Computed values

A N–Sr defect pair (N(O)–Sr(Hf)) in monoclinic HfO₂ (space group P2₁/c) (charge +2, spin 1/2, on the O site with 3 Hf at a mean 2.08 Å, about C1 symmetry, nucleus: Sr with 7 O at 2.27 to 3.03 Å and 1 N at 2.99 Å, part of the defect, 2.99 Å from the atom with the most spin) was studied in DD-PBE0 on HSE06 geometries, where its quadrupole coupling eQVzz/h of ⁸⁷Sr equals 135 MHz and its net spin on the atom (in its Voronoi cell) equals 0.001 electrons.
Within PBEsol on HSE06 geometries, Os substituting for Ti in antiferrodistortive SrTiO₃ (charge +3, spin 1/2, about C1 symmetry, nucleus: Sr with 12 O at 2.67 to 2.89 Å, 3.45 Å from the atom with the most spin, mean of 2 alike) (remark: some of the distortion may be the host's own) is found to have a quadrupole coupling eQVzz/h of ⁸⁷Sr of 17.0 MHz and a net spin on the atom (in its Voronoi cell) of 0.002 electrons.